First-principles data

Formula, Symmetry, Case, Theory, Result
Ta3Mn, "P4/mmm, #123", "Hf dopant on a Ta site (Hf_Ta) (13-fold site), 1 of 24 replaced", PET-OMat-S (machine-learned potential), substitution energy E_sub 0.21 eV
InAl3As2Sb2, "R3m, #160", "(11-20)-oriented surface, 8.5 Å slab", PBEsol, calculated bandgap 0.83 eV